t-HfO2(101)/orthorhombic InS(101) heterojunction
functional: r2SCAN+rVV10 with HSE06 band edges
VBO (film − the substrate): -2.86 eV
CBO (film − the substrate): 1.56 eV

hexagonal ZnO(10-10)/orthorhombic Ca2Sn(100) heterojunction
functional: r2SCAN+rVV10 with HSE06 band edges
VBO (film − the substrate): -3.08 eV
CBO (film − the substrate): -0.93 eV

tetragonal Ba2ZnN2(110)/wurtzite-derived Zn2PN3(100) heterojunction
functional: r2SCAN+rVV10 with HSE06 band edges
VBO (film − the substrate): 0.82 eV
CBO (film − the substrate): -2.21 eV

trigonal Si3N4(10-10)/hexagonal MoS2(0001) heterojunction
functional: r2SCAN+rVV10 with HSE06 band edges
VBO (film − the substrate): 0.07 eV
CBO (film − the substrate): 4.77 eV

tetragonal Bi2O2Se(112)/orthorhombic AlInN2(110) [wurtzite (10-10)] heterojunction
functional: r2SCAN+rVV10 with HSE06 band edges
VBO (film − the substrate): 0.33 eV

cubic GeTe(100)/orthorhombic In4Se3(010) heterojunction
functional: r2SCAN+rVV10 with HSE06 band edges
VBO (film − the substrate): 0.58 eV
CBO (film − the substrate): 0.24 eV

P-4m2 InGaAs2(112) [zincblende (110)] on I4/mmm Bi2O2Se(103)
functional: r2SCAN+rVV10 with HSE06 band edges
VBO (film − the substrate): 0.76 eV

rhombohedral CdCN2(01-12)/anti-Ruddlesden-Popper Na4OI2(001) heterojunction
functional: r2SCAN+rVV10 with HSE06 band edges
VBO (film − the substrate): -0.38 eV
CBO (film − the substrate): -0.51 eV

tetragonal Ag2BaGeS4(001)/SiO2(001) (I-42d) heterojunction
functional: r2SCAN+rVV10 with HSE06 band edges
VBO (film − the substrate): 3.88 eV
CBO (film − the substrate): -2.32 eV

cubic InSb(100)/chalcopyrite AgInTe2(001) heterojunction, coincidence cell 2
functional: HSE06 hybrid DFT
remark: not checked against measurements
VBO (film − the substrate): 0.14 eV
CBO (film − the substrate): -0.58 eV

Pa-3 MgTe2(100) on Pmc21 ScAlN2(010) [wurtzite (10-10)]
functional: r2SCAN+rVV10 with HSE06 band edges
VBO (film − the substrate): 1.79 eV
CBO (film − the substrate): -0.68 eV

cubic CuCl(110)/cubic Ca3SnO(110) heterojunction
functional: r2SCAN+rVV10 with HSE06 band edges
VBO (film − the substrate): -2.45 eV
CBO (film − the substrate): -0.32 eV